Computed values

According to r2SCAN, TiZr₂Cr₂O₁₂ [Pbcn, orthorhombic] has a net magnetic moment μ of 0.0 μB/atom. According to r2SCAN+rVV10, Ga₇P₇H₃Cl₃ [Pmn2₁, orthorhombic] has a net magnetic moment μ of 0.0 μB/atom. At the r2SCAN level, ZnIrOsV [F-43m, cubic] shows a net magnetic moment μ of 0.0 μB/atom. According to r2SCAN, Al₂La₉BaN₈ [P4/nmm, tetragonal] has a net magnetic moment μ of 0.0 μB/atom. According to r2SCAN, TcSi₂₂O₄₈P [C2, monoclinic] (remark: the magnetic order is undecided) has a net magnetic moment μ of 0.1 μB/atom. According to HSE06, Be₄TeS₃ [Pmc2₁, orthorhombic] has a net magnetic moment μ of 0.0 μB/atom. At the r2SCAN level, SnAl₃In₄Mg₃SbN₁₂ [P1, triclinic] shows a net magnetic moment μ of 0.0 μB/atom. At the r2SCAN level, Al₈Co₂ZrHfSb₄ [I4/mmm, tetragonal] shows a net magnetic moment μ of 0.0 μB/atom. According to r2SCAN, AlIr₂Mg₂ [I4/mmm, tetragonal] has a net magnetic moment μ of 0.0 μB/atom. According to r2SCAN, Nb₂₄As₁₇S₁₀ [Cm, monoclinic] (remark: the magnetic order is undecided) has a net magnetic moment μ of 0.0 μB/atom. At the r2SCAN level, AlCo₂Pa [Fm-3m, cubic] shows a net magnetic moment μ of 0.5 μB/atom. According to r2SCAN+rVV10, CsMgHfF7 [Cmcm] has a net magnetic moment μ of 0.0 μB/atom. According to r2SCAN+rVV10, ZrN [P63/mmc] has a net magnetic moment μ of 0.0 μB/atom. At the HSE06 level, Nd₃La₅O₁₂ [P3m1, trigonal] (remark: 4f moments left out) shows a net magnetic moment μ of 0.0 μB/atom. At the r2SCAN level, Ga₄Ni₂Co₃Ge₂ [Immm, orthorhombic] shows a net magnetic moment μ of 0.2 μB/atom. At the r2SCAN level, AlZnZrGe [I-4m2, tetragonal] shows a net magnetic moment μ of 0.0 μB/atom. At the r2SCAN level, Sr₂Ca₃O₉ [C2/m, monoclinic] shows a net magnetic moment μ of 0.0 μB/atom. According to r2SCAN, Ni₅Sc [F-43m, cubic] has a net magnetic moment μ of 0.4 μB/atom. According to HSEsol, InZn₁₇Cd₁₇RbSe₃₆ [P1, triclinic] has a net magnetic moment μ of 0.0 μB/atom. At the r2SCAN level, PdBeSe₂ [P4₂/mmc, tetragonal] shows a net magnetic moment μ of 0.0 μB/atom. According to r2SCAN, SrLi₄K₂Ge₈Si₁₆P₂₄ [P4/m, tetragonal] has a net magnetic moment μ of 0.0 μB/atom. According to r2SCAN+rVV10, Sn₃Nb₈C₆ [P-6m2, hexagonal] has a net magnetic moment μ of 0.0 μB/atom. According to r2SCAN, BaPdS2 [Cmcm] has a net magnetic moment μ of 0.0 μB/atom. According to HSE06, CuAgBaGeS₄ [I-4, tetragonal] has a net magnetic moment μ of 0.0 μB/atom. At the r2SCAN+rVV10 level, AgLa₂CsTe₄ [P2₁/c, monoclinic] shows a net magnetic moment μ of 0.0 μB/atom. According to r2SCAN, Ta₂₄ScAs₁₆S₁₆ [Pm, monoclinic] has a net magnetic moment μ of 0.0 μB/atom. At the HSE06 level, RbSr₂Y₂Ge₂O₁₂As [I4₁/acd, tetragonal] shows a net magnetic moment μ of 0.0 μB/atom. According to HSE06, Zn₂PCl [P2₁2₁2₁, orthorhombic] has a net magnetic moment μ of 0.0 μB/atom. At the r2SCAN level, Ti₃GeSiN₆ [P2₁/m, monoclinic] shows a net magnetic moment μ of 0.0 μB/atom. According to r2SCAN+rVV10, Ti₆Sc₁₃RbS₃₂ [P-1, triclinic] has a net magnetic moment μ of 0.0 μB/atom. According to r2SCAN+rVV10, BiAsO₄ [C2/c, monoclinic] has a net magnetic moment μ of 0.0 μB/atom. According to r2SCAN+rVV10, GaNbSi22O48 [C2] has a net magnetic moment μ of 0.0 μB/atom.